First-principles data

| Compound | Space group | Case | Theory | Remark | E<sub>surf</sub> [J/m^2] |
|---|---|---|---|---|---|
| tetragonal MgY<sub>2</sub>S<sub>3</sub> | I4/mmm | (110) facet, 10.7 Å film | HSE03 | doubtful: it includes the strain energy of another functional's geometry | 0.60 |
| monoclinic K<sub>2</sub>HgCl<sub>4</sub> | C2/m | (001) facet, 13.8 Å film | SCAN+rVV10 | doubtful: it includes the strain energy of another functional's geometry | 0.17 |
| orthorhombic TaNb<sub>2</sub>Ru<sub>5</sub> | Pbam | (100) facet, 13.5 Å film | r2SCAN+SOC | doubtful: it includes the strain energy of another functional's geometry | 2.99 |
| Mg3Ag2Ga4Al2 | P-3m1 | (0001) surface, 12.2 Å film | r2SCAN | - | 0.77 |
| orthorhombic Sc<sub>6</sub>NiZn<sub>5</sub> | Cmmm | (010) facet, 20.8 Å film | PET-OMat-S (machine-learned potential) | - | 1.20 |
| Pd3Ge4 | R-3m | (11-20) surface, 7.9 Å film | LDA | doubtful: it includes the strain energy of another functional's geometry | 1.21 |
| Ta3Te4 | P63/m | (0001) surface, 5.3 Å film | MACE-MPA-0 (machine-learned potential) | - | 0.51 |
| trigonal SrCoSeO<sub>6</sub> | P312 | (11-20) facet, 4.9 Å film | MACE-MPA-0 (machine-learned potential) | - | 0.60 |
| trigonal SrPtTeO<sub>6</sub> | P312 | (11-20) facet, 5.2 Å film | PBEsol | - | 1.30 |
| trigonal PdCuSn<sub>2</sub> | P-3m1 | (11-20) facet, 4.1 Å film | PBEsol | - | 1.03 |
| monoclinic Nb<sub>6</sub>Mo | C2/m | (100) facet, 15.3 Å film | r2SCAN+SOC | - | 2.44 |
| Ag2Cu4Al | R3m | (11-20) surface, 5.5 Å film | r2SCAN+D3(BJ)-ATM | doubtful: it includes the strain energy of another functional's geometry | 1.47 |
| InAl2AsSb2 | Imm2 | (010) surface, 19.4 Å film | HSE06 | - | 0.60 |
| tetragonal Y<sub>5</sub>NiAu<sub>4</sub> | P4/mmm | (101) facet, 6.9 Å film | r2SCAN | - | 1.19 |
| MoRuGe4 | P21/m | (100) surface, 6.3 Å film | PBEsol | - | 1.52 |
| orthorhombic ordered Cd<sub>0.8</sub>Hg<sub>0.2</sub>Se<sub>0.2</sub>Te<sub>0.8</sub> | Imm2 | (010) facet, 11.4 Å film | r2SCAN+SOC | doubtful: it includes the strain energy of another functional's geometry | 0.29 |